First-principles data

## TaSbO$_{5}$ [I4mm]
PBE results
cell parameter a: 5.323 angstrom
c: 9.296 angstrom
ρ: 4.825 g/cm^3
average nearest-neighbor distance: 1.908 angstrom
shortest bond length from O to its first coordination sphere: 1.869 angstrom
largest O–ligand distance in the first coordination shell: 1.935 angstrom

## Ca$_{2}$InVO$_{5}$ [Ima2]
PBE+U results
cell parameter a: 15.42 angstrom
unit cell dimension b: 5.724 angstrom
c: 5.546 angstrom

## PtTe2 [P-3m1], at 1.5 GPa
PBE+D3(BJ) results
cell parameter a: 4.039 angstrom
c: 5.011 angstrom
ρ: 10.56 g/cm^3
average nearest-neighbor distance: 2.696 angstrom
shortest bond length from Te to its first coordination sphere: 2.696 angstrom
largest Te–ligand distance in the first coordination shell: 2.696 angstrom
expt.: PtTe2 (CdI2 type (C6), P-3m1) at ambient pressure: a = 4.01, c = 5.2 Å; PtTe2 (moncheite, P-3m1) at ambient pressure: density = 10.16 g/cm³

## TaNbW$_{5}$Mo [R3m]
r2SCAN results
cell parameter a: 4.525 angstrom
c: 22.14 angstrom
ρ: 16.36 g/cm^3
average nearest-neighbor distance: 2.739 angstrom
shortest bond length from Nb to its first coordination sphere: 2.762 angstrom
largest Nb–ligand distance in the first coordination shell: 2.816 angstrom

## ordered Ga$_{0.25}$Al$_{0.75}$N [Pm], Pm-type order, 38% pairs of dissimilar atoms
r2SCAN results
cell parameter a: 5.410 angstrom
unit cell dimension b: 3.125 angstrom
c: 10.07 angstrom
ρ: 4.030 g/cm^3
average nearest-neighbor distance: 1.893 angstrom
angle between the a and c axes of the conventional cell: 90.00 degrees

## cubic Sc2O3 [Ia-3]
PBE results
cell parameter a: 9.894 angstrom
ρ: 3.783 g/cm^3
average nearest-neighbor distance: 2.100 angstrom
shortest bond length from Sc to its first coordination sphere: 2.097 angstrom
largest Sc–ligand distance in the first coordination shell: 2.171 angstrom
expt.: a = 9.81 Å (body-centred cubic), density = 3.9 g/cm³

## SnSi9 [Cm]
PBE results
cell parameter a: 13.08 angstrom
unit cell dimension b: 3.945 angstrom
c: 9.676 angstrom
ρ: 2.834 g/cm^3
average nearest-neighbor distance: 2.388 angstrom
angle between the a and c axes of the conventional cell: 119.3 degrees

## ZrFe$_{4}$Al$_{8}$ [I4/mmm], without spin polarization
PBEsol results
cell parameter a: 8.471 angstrom
c: 4.927 angstrom
ρ: 4.982 g/cm^3
average nearest-neighbor distance: 2.523 angstrom
expt.: ZrFe4Al8 (I4/mmm): a = 8.631, c = 5.015 Å